Simulation summary

## RbAgBr$_2$ (P4/mmm)
PET-OMAD-S (machine-learned potential) results
atomic volume: 30.8 Å³/atom

## MgZn$_2$O$_3$ (I$\bar{4}$m2), +1.5% uniaxial strain along [001]
GLLB-SC results
hole effective mass m$_h$* harmonically averaged over directions: 0.810 mₑ

## Ag (Fm$\bar{3}$m), -2% biaxial strain in the (001) plane
PW91 results
D(E) averaged from about 0.2 eV below to about 0.2 eV above E$_F$: 0.260 states/eV per atom
mean carrier speed at the Fermi energy: 14.29 10⁵ m/s
unscreened plasma energy averaged over polarisation directions: 9.294 eV
basal-plane Drude plasma energy ħω_p: 9.290 eV
ω$_p$ ∥ c: 9.304 eV
ρ$_{0λ}$ averaged over transport directions: 8.308 10⁻¹⁶ Ω m²
observed: unstrained Ag (Fm-3m): plasma energy 9.17 eV (Drude fit to measured dielectric function), plasma energy 9.2 eV (optical constants), plasma energy 9.2 eV (Drude fit with constant interband permittivity)

## W$_2$CSi (P$\bar{6}$m2)
r2SCAN results
intrinsic resistivity at 300 K: 19.9 uOhm cm

## Ge$_2$Si (Fm$\bar{3}$m)
PBEsol results
basal-plane resistivity scaling figure of merit (ρ$_{0λ}$): 5.869 10⁻¹⁶ Ω m²
ρ$_{0λ}$ along c: 5.884 10⁻¹⁶ Ω m²

## NiAl (R-3m)
PBEsol results
basal-plane resistivity scaling figure of merit (ρ$_{0λ}$): 11.22 10⁻¹⁶ Ω m²
ρ$_{0λ}$ along c: 6.671 10⁻¹⁶ Ω m²

## AlB3N4 (P-43m)
HSE06@PBE results
computed band gap: 5.00 eV

## zinc blende BeS
PBEsol results
highest Gamma-point phonon wavenumber of the calculated cell: 661.5 cm⁻¹